First-principles data

Q: What does DFT-r2SCAN give for SrRhAl4Si2 in P4/mmm, No. 123 (NM calculation)?
A: The modulus of rigidity (G) is 59 GPa and the E is 147 GPa.

Q: What does DFT-r2SCAN give for NaGaH4 in P3121, No. 152?
A: The modulus of rigidity (G) is 9 GPa and the E is 22 GPa.

Q: What does DFT-r2SCAN give for LiTaPt2 in Cm?
A: The modulus of rigidity (G) is 54 GPa and the E is 136 GPa.

Q: What does r2SCAN+rVV10 give for RhBiPo in P213, No. 198?
A: The modulus of rigidity (G) is 52 GPa and the E is 133 GPa.

Task: estimate the DFT-r2SCAN result for Sc2Ni3CuSi4 in P-4m2, No. 115.
Answer: modulus of rigidity (G) 67.3 GPa and E 176 GPa

Task: estimate the DFT-r2SCAN result for CsAu5Si2P8 in Pm, No. 6.
Answer: modulus of rigidity (G) 18 GPa and E 47 GPa

Task: estimate the DFT-r2SCAN result for Li4Sr3Sb4 in Immm.
Answer: modulus of rigidity (G) 28 GPa and E 67 GPa

Task: estimate the r2SCAN+U result for NiAlCrO4 in P4122, No. 91.
Answer: modulus of rigidity (G) 103 GPa and E 268 GPa

Q: What does r2SCAN+rVV10 give for Ba3Sn2O5(OH)4 in P-1, No. 2?
A: The modulus of rigidity (G) is 55.8 GPa and the E is 140 GPa.

Q: What does DFT-r2SCAN give for WNi2B2 in Cmmm, No. 65?
A: The modulus of rigidity (G) is 131 GPa and the E is 343 GPa.

Task: estimate the r2SCAN+rVV10 result for CaSnO2(OH)2 in P21/c, No. 14.
Answer: modulus of rigidity (G) 67 GPa and E 171 GPa

Q: What does r2SCAN+rVV10 give for KTaBr6 in F-43m, No. 216?
A: The modulus of rigidity (G) is 6 GPa and the E is 15 GPa.

Q: What does DFT-r2SCAN give for MgBeO2 in I-42d, No. 122?
A: The modulus of rigidity (G) is 76 GPa and the E is 197 GPa.

Task: estimate the DFT-PBE result for CoMnO4H in P2/m, No. 10.
Answer: modulus of rigidity (G) 135 GPa and E 335 GPa

Task: estimate the DFT-r2SCAN result for Mn2CuBe6 in P-3m1, No. 164 (NM calculation).
Answer: modulus of rigidity (G) 150 GPa and E 347 GPa

Q: What does DFT-r2SCAN give for Ta2NbN3 in P-6m2, No. 187?
A: The modulus of rigidity (G) is 248.6 GPa and the E is 604 GPa.

Q: What does DFT-r2SCAN give for Ti2InN MAX phase?
A: The modulus of rigidity (G) is 94.8 GPa and the E is 235 GPa.

Task: estimate the DFT-r2SCAN result for ReNi2Os in Cmcm, No. 63.
Answer: modulus of rigidity (G) 111 GPa and E 299 GPa

Task: estimate the DFT-r2SCAN result for TiVSe2 in P-3m1.
Answer: modulus of rigidity (G) 51 GPa and E 128 GPa

Q: What does DFT-r2SCAN give for LiPtGe4 in I4/mcm, No. 140 (NM calculation)?
A: The modulus of rigidity (G) is 39 GPa and the E is 100 GPa.

Task: estimate the DFT-r2SCAN result for YbLuMgSi2 in Cmmm, No. 65.
Answer: modulus of rigidity (G) 59.2 GPa and E 140 GPa

Task: estimate the DFT-r2SCAN result for CsAuF6 in R-3, No. 148.
Answer: modulus of rigidity (G) 6 GPa and E 16 GPa

Q: What does r2SCAN+rVV10 give for CaO2 in C2/c?
A: The modulus of rigidity (G) is 56 GPa and the E is 144 GPa.

Task: estimate the DFT-r2SCAN result for RbAl2PS6 in I422, No. 97.
Answer: modulus of rigidity (G) 8 GPa and E 19 GPa